Simulation summary

orthorhombic Mg2CdS2Te in Cmc2_1, biaxial ε∥ = +1.5%, (001) plane / HSE06 / theoretical direct band gap: 3.075 eV / energy relative to the unstrained structure: 3.025 meV atom⁻¹ / mean biaxial stress (tension positive): 1.252 GPa
monoclinic HfTiSSe3 in Pm / vdW-DF2 / density of states N(E) averaged over approximately EF ± 0.2 eV: 0.107 states/eV per atom
monoclinic Ru5Rh intermetallic in C2/m, biaxial ε∥ = -2.4%, (001) plane / r2SCAN / cell length a: 9.508 Å / lattice parameter b: 2.637 Å / c-axis length: 12.91 Å / theoretical density: 12.83 g cm⁻³ / average nearest-neighbor distance: 2.572 Å / shortest center-to-vertex distance in the Rh coordination polyhedron: 2.561 Å
cubic K2TaRuO6 (potassium tantalum ruthenium oxide) in Fm-3m / MS2 (remark: not the ground state) / magnetic moment: 0.3 μ_B/atom